DFT results

crystal; system; functional; bond distance R(Cl–Ge) [angstrom]
gaseous germanium tetrachloride (GeCl4); "Cl atom (bonded to Ge; one of 4 alike), isolated molecule"; r2SCAN+rVV10; 2.11